Computed values

We ran r2SCAN on HSE06 geometries on a defect pair of a Ta substitutional on Hf and a Lu substitutional on Hf in monoclinic hafnium oxide (space group P21/c, monoclinic) (charge +1, spin 1/2, about C1 symmetry, nucleus: O with 3 Hf at 2.03 to 2.16 Å, 2.74 Å from the atom with the most spin) and found that its oxygen-17 quadrupole coupling constant (QCC) is -1.45 MHz and its integrated spin magnetization in the atom's Voronoi volume is 0.082 electrons. We ran r2SCAN on HSE06 geometries on a defect pair of a N substitutional on O and a La substitutional on Zr in monoclinic zirconia (space group P21/c, monoclinic) (charge +1, spin 1/2, on the O site with 3 Zr at a mean 2.09 Å, about C1 symmetry, nucleus: O with 3 Zr at 2.08 to 2.12 Å, 2.7 Å from the atom with the most spin) and found that its oxygen-17 quadrupole coupling constant (QCC) is -0.99 MHz and its integrated spin magnetization in the atom's Voronoi volume is 0.031 electrons. We ran r2SCAN on HSE06 geometries on a defect pair of H in an interstitial position and a Mg substitutional on Al in theta-alumina (charge -1, spin 1/2, on the Al site with 6 O at a mean 1.93 Å, about C1 symmetry, nucleus: O with 1 H at 1.43 Å, 2 Al at 1.75 to 1.87 Å and 1 Mg at 2.06 Å, 1.43 Å from the atom with the most spin) (remark: this charge is never the stable one) and found that its oxygen-17 quadrupole coupling constant (QCC) is 2.52 MHz and its integrated spin magnetization in the atom's Voronoi volume is 0.218 electrons.